Computed values

At the r²SCAN level, NaMo2O4 in P-1 shows a theoretical density of 5.34 g/cm^3, an energy relative to competing phases of -15 meV atom⁻¹ and a cohesion energy of 5.43 eV per atom.
At the r²SCAN level, cubic ordered Mg$_{0.25}$Cd$_{0.75}$Se in P$\bar{4}$3m, cubic shows a theoretical density of 4.99 g/cm^3, an energy relative to competing phases of 3 meV atom⁻¹ and a cohesion energy of 2.82 eV per atom.
According to r²SCAN, LiLaAlSbO6 in P312 has a theoretical density of 5.52 g/cm^3, an energy relative to competing phases of 46 meV atom⁻¹ and a cohesion energy of 5.56 eV per atom.
At the r²SCAN+U level, FeRh15O24 in P1 shows a theoretical density of 7.96 g/cm^3 and an energy relative to competing phases of 6 meV atom⁻¹.
According to r²SCAN+U+rVV10, Cu2SiF8 in C2/m has a theoretical density of 4.02 g/cm^3 and an energy relative to competing phases of 21 meV atom⁻¹.
According to r²SCAN, Y3ZrO in Pm-3m has a theoretical density of 5.45 g/cm^3, an energy relative to competing phases of 157 meV atom⁻¹ and a DOS at the Fermi level of 1.14 per eV per atom.
At the r²SCAN level, RbPbNb3WO12 in R3m shows a theoretical density of 6.24 g/cm^3, an energy relative to competing phases of 84 meV atom⁻¹ and a cohesion energy of 6.13 eV per atom.
According to r²SCAN, hexagonal TaFe$_{6}$Ge$_{6}$ in P6/mmm, hexagonal has a theoretical density of 8.95 g/cm^3, an energy relative to competing phases of 29 meV atom⁻¹, a cohesion energy of 4.63 eV per atom and a DOS at the Fermi level of 0.49 per eV per atom.
At the r²SCAN level, RuBeSi in Fdd2 shows a theoretical density of 6.87 g/cm^3, an energy relative to competing phases of -116 meV atom⁻¹ and a cohesion energy of 5.57 eV per atom.
At the r²SCAN level, monoclinic Be$_{2}$Ge$_{3}$O$_{8}$ in C2/m, monoclinic shows a theoretical density of 5.29 g/cm^3 and a cohesion energy of 5.39 eV per atom.
According to r²SCAN, cubic LuSc$_{3}$Ir$_{4}$ in Im$\bar{3}$m, cubic has a theoretical density of 13.11 g/cm^3, an energy relative to competing phases of 20 meV atom⁻¹, a cohesion energy of 6.69 eV per atom and a DOS at the Fermi level of 0.23 per eV per atom.
According to r²SCAN+U, tetragonal BaMoO$_{3}$ in P4/mmm, tetragonal has a theoretical density of 6.86 g/cm^3 and an energy relative to competing phases of -51 meV atom⁻¹. Experimentally, BaMoO3 (cubic perovskite, Pm-3m) has a density of 7.08 g/cm³ (theoretical density).
According to r²SCANh, K7NaNb8O16F16 in Pm has a theoretical density of 3.64 g/cm^3.
According to r²SCAN+U, tetragonal Cu$_{4}$ZnV$_{2}$O$_{8}$ in P$\bar{4}$, tetragonal has a theoretical density of 4.99 g/cm^3 and an energy relative to competing phases of 64 meV atom⁻¹.
According to r²SCAN+U, zircon-type TiSiO$_{4}$ has a theoretical density of 3.99 g/cm^3 and an energy relative to competing phases of 118 meV atom⁻¹.
According to r²SCAN, rock-salt ZrS has a theoretical density of 5.74 g/cm^3, an energy relative to competing phases of 298 meV atom⁻¹, a cohesion energy of 5.88 eV per atom and a DOS at the Fermi level of 0.66 per eV per atom.
At the r²SCAN level, trigonal BSb$_{3}$N in P321, trigonal shows a theoretical density of 5.60 g/cm^3, an energy relative to competing phases of 36 meV atom⁻¹, a cohesion energy of 4.24 eV per atom and a DOS at the Fermi level of 0.28 per eV per atom.
According to r²SCAN, Lu2ScAl5O12 in I41/acd has a theoretical density of 5.80 g/cm^3 and a cohesion energy of 6.77 eV per atom.
According to r²SCAN, rhombohedral CoAl(BO$_{3}$)$_{2}$ in R32, rhombohedral (without spin polarization) has a theoretical density of 4.30 g/cm^3 and a cohesion energy of 6.19 eV per atom.
According to r²SCAN+D4, monoclinic ScZrTe$_{6}$ in Pm, monoclinic has a theoretical density of 6.20 g/cm^3, an energy relative to competing phases of 63 meV atom⁻¹ and a DOS at the Fermi level of 0.24 per eV per atom.
At the r²SCAN+U level, rhombohedral Ba$_{3}$Mn$_{2}$O$_{8}$ in R$\bar{3}$m, rhombohedral shows a theoretical density of 5.33 g/cm^3 and an energy relative to competing phases of 0 meV atom⁻¹. When it is measured, the density is 5.25 g/cm³.
At the r²SCAN+rVV10 level, monoclinic Cd$_{2}$Ni$_{3}$O$_{8}$ in C2/m, monoclinic shows a theoretical density of 6.35 g/cm^3, an energy relative to competing phases of -50 meV atom⁻¹ and a cohesion energy of 4.20 eV per atom.
According to r²SCAN+rVV10, wurtzite GaSb has a theoretical density of 5.59 g/cm^3, an energy relative to competing phases of 12 meV atom⁻¹ and a cohesion energy of 3.09 eV per atom. Measurements on GaSb (ZnS type, F-43m) find a cohesive energy of 134 kcal/mol (atomization enthalpy at 298 K, thermochemical cycle). Measurements on GaSb (cubic, F-43m) find a density of 5.613 g/cm³ (298 K).
At the r²SCAN level, C15 ZrFe2 in Fd-3m shows a theoretical density of 7.54 g/cm^3, an energy relative to competing phases of -81 meV atom⁻¹, a cohesion energy of 5.20 eV per atom and a DOS at the Fermi level of 0.60 per eV per atom. Experiment gives ZrFe2 (Fd-3m) a density of 7614 kg/m³ (C15 Laves, polycrystal, theoretical density from lattice constant, XRD).
According to r²SCAN, orthorhombic ZnCo7B4 in Cmmm has a theoretical density of 8.21 g/cm^3, an energy relative to competing phases of 81 meV atom⁻¹, a cohesion energy of 5.06 eV per atom and a DOS at the Fermi level of 0.55 per eV per atom.
According to r²SCAN, rhombohedral Sr$_{7}$Al$_{6}$HfO$_{18}$ in R$\bar{3}$, rhombohedral has a theoretical density of 4.43 g/cm^3 and a cohesion energy of 6.10 eV per atom.
According to r²SCAN, orthorhombic WRe$_{3}$Ir in Amm2, orthorhombic (without spin polarization) has a theoretical density of 20.99 g/cm^3, a cohesion energy of 7.61 eV per atom and a DOS at the Fermi level of 0.669 per eV per atom.
At the r²SCAN level, orthorhombic PtSnS in Pca2$_{1}$, orthorhombic shows a theoretical density of 9.82 g/cm^3, an energy relative to competing phases of -100 meV atom⁻¹ and a cohesion energy of 4.63 eV per atom. In the lab, PtSnS (orthorhombic) shows a density of 10.06 g/cm³ (X-ray density).
According to r²SCAN, Pt3Tl2Se2 in R-3m has a theoretical density of 12.08 g/cm^3, a cohesion energy of 4.03 eV per atom and a DOS at the Fermi level of 0.54 per eV per atom.
At the r²SCAN+U level, tetragonal K$_{4}$NaGaV$_{4}$O$_{14}$ in P$\bar{4}$, tetragonal shows a theoretical density of 2.72 g/cm^3 and an energy relative to competing phases of -4 meV atom⁻¹.
At the OFR2 level, cubic Mn$_{2}$OsGa in F$\bar{4}$3m, cubic shows a theoretical density of 12.01 g/cm^3 and a DOS at the Fermi level of 0.90 per eV per atom.
At the r²SCAN+rVV10 level, Ba4Bi2S in Pbam shows a theoretical density of 5.42 g/cm^3, an energy relative to competing phases of 102 meV atom⁻¹ and a cohesion energy of 3.88 eV per atom.